We ran LAK on Mg2PdAl (P4/mmm) and found that its D(E) averaged from about 0.2 eV below to about 0.2 eV above E$_{F}$ is 0.324 states/eV per atom and its average electron speed at the Fermi level is 9.485 10⁵ m/s. When SrZrSb$_{2}$ (strontium zirconium antimonide) (R$\bar{3}$m, rhombohedral) (lattice fixed to that of SrTiSb$_{2}$) is calculated with PBEsol, the D(E) averaged from about 0.2 eV below to about 0.2 eV above E$_{F}$ is 0.243 states/eV per atom and the average electron speed at the Fermi level is 6.442 10⁵ m/s. When Ti3Ru5 (P4/mmm) is calculated with PBEsol, the D(E) averaged from about 0.2 eV below to about 0.2 eV above E$_{F}$ is 0.855 states/eV per atom, the G$_{VRH}$ is 108.4 GPa, the Young's modulus (Voigt–Reuss–Hill average) is 283.7 GPa, the single-crystal elastic constant C11 is 412.7 GPa, the single-crystal elastic constant C12 is 165.3 GPa and the single-crystal elastic constant C13 is 168.5 GPa. When Ti$_{7}$Te (titanium telluride) (Fm$\bar{3}$m, cubic) (P = 6 GPa) is calculated with HSE06, the D(E) averaged from about 0.2 eV below to about 0.2 eV above E$_{F}$ is 0.902 states/eV per atom. We ran OFR2 on Mn$_{2}$Hf$_{3}$Si$_{4}$ (manganese hafnium silicide) (C2/m, monoclinic) and found that its D(E) averaged from about 0.2 eV below to about 0.2 eV above E$_{F}$ is 0.516 states/eV per atom. We ran PBEsol on the Ta-Co-Ni compound TaCoNi$_{2}$ (I4/mmm, tetragonal) and found that its D(E) averaged from about 0.2 eV below to about 0.2 eV above E$_{F}$ is 1.158 states/eV per atom, its average electron speed at the Fermi level is 1.516 10⁵ m/s and its ΔE (vs. Amm2 phase) is 52.49 meV/atom. We ran r2SCAN on the Au-Ni-Sn compound AuNiSn$_{4}$ (I$\bar{4}$m2, tetragonal) and found that its D(E) averaged from about 0.2 eV below to about 0.2 eV above E$_{F}$ is 0.472 states/eV per atom. When the Ni-Ag-Sn compound Ni$_{2}$AgSn$_{2}$ (P3m1, trigonal) is calculated with PBEsol, the D(E) averaged from about 0.2 eV below to about 0.2 eV above E$_{F}$ is 0.360 states/eV per atom. When the Hf-Pt compound Hf$_{3}$Pt (Pm$\bar{3}$n, cubic) is calculated with r2SCAN, the D(E) averaged from about 0.2 eV below to about 0.2 eV above E$_{F}$ is 1.060 states/eV per atom. We ran PBEsol on the Au-Ni compound Au$_{4}$Ni (I4/mmm, tetragonal) (lattice fixed to that of Pd$_{4}$Ni) and found that its D(E) averaged from about 0.2 eV below to about 0.2 eV above E$_{F}$ is 0.452 states/eV per atom. We ran HSE12s on the Ti-Rh compound Ti$_{5}$Rh$_{3}$ (Im$\bar{3}$m, cubic) and found that its D(E) averaged from about 0.2 eV below to about 0.2 eV above E$_{F}$ is 0.971 states/eV per atom. We ran rSCAN on MoIrCo5Al (Amm2) (-1.5% biaxial strain in the (100) plane) (remark: doubtful: the average over energy may be far from the value at the Fermi level itself, and can even change the other way) and found that its D(E) averaged from about 0.2 eV below to about 0.2 eV above E$_{F}$ is 1.094 states/eV per atom. When the Pt-Cu-In compound PtCu$_{6}$In (P$\bar{6}$m2, hexagonal) (P = 10 GPa) is calculated with PBEsol, the D(E) averaged from about 0.2 eV below to about 0.2 eV above E$_{F}$ is 0.330 states/eV per atom. We ran r2SCAN on tin ditelluride (Pnnm, orthorhombic) and found that its D(E) averaged from about 0.2 eV below to about 0.2 eV above E$_{F}$ is 0.314 states/eV per atom. We ran PBEsol on Si$_{4}$CSn$_{3}$ (Pmm2, orthorhombic) ((001)-plane biaxial strain: -2%) and found that its D(E) averaged from about 0.2 eV below to about 0.2 eV above E$_{F}$ is 0.194 states/eV per atom, its E$_{strain}$ is 6.766 meV/atom and its average in-plane stress (tensile positive) is -2.438 GPa. We ran AM05 on the Zr-Rh-Al compound ZrRhAl$_{5}$ (P4/mmm, tetragonal) ((100)-plane biaxial strain: -2.4%) and found that its D(E) averaged from about 0.2 eV below to about 0.2 eV above E$_{F}$ is 0.323 states/eV per atom. When platinum monoboride (R$\bar{3}$m, rhombohedral) is calculated with rev-vdW-DF2, the D(E) averaged from about 0.2 eV below to about 0.2 eV above E$_{F}$ is 0.183 states/eV per atom and the average electron speed at the Fermi level is 3.934 10⁵ m/s. When the Sc-Rh-In compound ScRhIn$_{5}$ (P4/mmm, tetragonal) (uniaxial strain ∥ [100]: +0.5%) is calculated with PBEsol, the D(E) averaged from about 0.2 eV below to about 0.2 eV above E$_{F}$ is 0.329 states/eV per atom, the E$_{strain}$ is 0.175 meV/atom and the uniaxial stress (tension positive) is 0.590 GPa. When the Ti-In-Ga compound Ti$_{2}$InGa (P4/mmm, tetragonal) is calculated with LDA, the D(E) averaged from about 0.2 eV below to about 0.2 eV above E$_{F}$ is 0.754 states/eV per atom and the average electron speed at the Fermi level is 3.290 10⁵ m/s. When LaTiAl$_{2}$O$_{6}$ (lanthanum titanium aluminum oxide) (P4/mmm, tetragonal) is calculated with r2SCAN, the D(E) averaged from about 0.2 eV below to about 0.2 eV above E$_{F}$ is 0.132 states/eV per atom, the spin polarisation in the vicinity of the Fermi level is 100 % and the largest on-site spin moment is 1.033 μB. We ran HSE06 on the Fe-Ni compound Fe$_{7}$Ni$_{2}$ (P$\bar{3}$m1, trigonal) ((0001)-plane biaxial strain: +3.6%) and found that its D(E) averaged from about 0.2 eV below to about 0.2 eV above E$_{F}$ is 0.266 states/eV per atom, its spin polarisation in the vicinity of the Fermi level is -17.31 % and its largest on-site spin moment is 3.232 μB. When the Sc-Ir-Cd compound ScIr$_{2}$Cd (Fm$\bar{3}$m, cubic) is calculated with r²SCAN+SOC, the D(E) averaged from about 0.2 eV below to about 0.2 eV above E$_{F}$ is 0.493 states/eV per atom. When the Ni-In-Ag compound NiIn$_{4}$Ag (P4/mmm, tetragonal) ((001)-plane biaxial strain: +1%) is calculated with PBEsol, the D(E) averaged from about 0.2 eV below to about 0.2 eV above E$_{F}$ is 0.413 states/eV per atom, the E$_{strain}$ is 1.247 meV/atom and the average in-plane stress (tensile positive) is 1.145 GPa. We ran PBEsol on the Mn-Fe-Pt-Ni compound MnFe$_{3}$PtNi$_{3}$ (Imm2, orthorhombic) ((001)-plane biaxial strain: -0.5%) and found that its D(E) averaged from about 0.2 eV below to about 0.2 eV above E$_{F}$ is 1.000 states/eV per atom, its spin polarisation in the vicinity of the Fermi level is 10.64 %, its largest on-site spin moment is 2.604 μB, its E$_{strain}$ is 0.494 meV/atom and its average in-plane stress (tensile positive) is -1.370 GPa. We ran r2SCAN on AgCO$_{3}$ (R$\bar{3}$c, rhombohedral) ((0001)-plane biaxial strain: +1%) and found that its D(E) averaged from about 0.2 eV below to about 0.2 eV above E$_{F}$ is 0.490 states/eV per atom, its E$_{strain}$ is 0.758 meV/atom and its average in-plane stress (tensile positive) is 1.244 GPa. When the Co-Ni-Au-In compound CoNi$_{3}$Au$_{3}$In$_{3}$ (P3m1, trigonal) is calculated with TASK, the D(E) averaged from about 0.2 eV below to about 0.2 eV above E$_{F}$ is 0.643 states/eV per atom, the spin polarisation in the vicinity of the Fermi level is -43.68 % and the largest on-site spin moment is 1.614 μB. We ran PBEsol on the Mn-Ir-Co-Pb compound MnIrCoPb (F$\bar{4}$3m, cubic) (lattice fixed to that of MnIrCoGe) and found that its D(E) averaged from about 0.2 eV below to about 0.2 eV above E$_{F}$ is 0.323 states/eV per atom, its average electron speed at the Fermi level is 5.316 10⁵ m/s, its spin polarisation in the vicinity of the Fermi level is 38.93 %, its G$_{VRH}$ is 81.24 GPa, its Young's modulus (Voigt–Reuss–Hill average) is 228.0 GPa and its single-crystal elastic constant C11 is 435.1 GPa. We ran WC on TiRuRhTl (F-43m) and found that its D(E) averaged from about 0.2 eV below to about 0.2 eV above E$_{F}$ is 0.198 states/eV per atom and its average electron speed at the Fermi level is 3.364 10⁵ m/s. When Pd2AuAgSn4 (P-3m1) (+1.5% uniaxial strain along [0001]) is calculated with HSE06, the D(E) averaged from about 0.2 eV below to about 0.2 eV above E$_{F}$ is 0.291 states/eV per atom. We ran r2SCAN on CsCl-type MnPd (-3% (111) biaxial strain, out-of-plane dimension fixed) (remark: not the ground state) and found that its D(E) averaged from about 0.2 eV below to about 0.2 eV above E$_{F}$ is 0.487 states/eV per atom, its spin polarisation in the vicinity of the Fermi level is -46.86 %, its largest on-site spin moment is 4.084 μB, its E$_{strain}$ is 30.64 meV/atom and its average in-plane stress (tensile positive) is -12.03 GPa. Experimentally, unstrained MnPd (P4/mmm) has an ordered moment of 4.4 μB (for Mn, neutron diffraction). When anti-rutile dititanium nitride (-4.5% [001] uniaxial strain, lateral dimensions fixed) is calculated with OFR2, the D(E) averaged from about 0.2 eV below to about 0.2 eV above E$_{F}$ is 0.451 states/eV per atom, the E$_{strain}$ is 38.99 meV/atom and the uniaxial stress (tension positive) is -23.96 GPa. When the Pt-Zn-Al compound PtZn$_{2}$Al (P6$_{3}$/mmc, hexagonal) is calculated with HSE06, the D(E) averaged from about 0.2 eV below to about 0.2 eV above E$_{F}$ is 0.183 states/eV per atom.